First-principles data

When trigonal Cd$_4$Mg$_2$S$_3$Se$_3$ in P$\bar{3}$m1, trigonal is calculated with RPBE (remark: doubtful: it includes the strain energy of another functional's geometry), the energy of formation is -0.76 eV per atom.
When tetragonal CaO$_6$PbSrTi in I$\bar{4}$, tetragonal is calculated with PBEsol, the energy of formation is -2.46 eV per atom.